LiEuP₃O₉ (#2)
functional: DFT-r2SCAN
magnetic moment per atom: 0.50 μB/atom

Sc₃Co₈Zn (#160)
functional: DFT-r2SCAN
magnetic moment per atom: 0.87 μB/atom

VFeIr₂ (#123)
functional: DFT-r2SCAN
magnetic moment per atom: 0.46 μB/atom

InVBr₃ (#62)
functional: r2SCAN+U+rVV10
magnetic moment per atom: 0.00 μB/atom

MgMn₄Cr₂O₁₂ (#5)
functional: r2SCAN+U+rVV10
magnetic moment per atom: 0.95 μB/atom

double perovskite Sr₂GdNbO₆
functional: DFT-r2SCAN
magnetic moment per atom: 0.70 μB/atom

Ba₆PtAg (#163)
functional: DFT-r2SCAN
magnetic moment per atom: 0.06 μB/atom

Rb₃PaU₂As₆ (#12)
functional: r2SCAN+rVV10
magnetic moment per atom: 0.00 μB/atom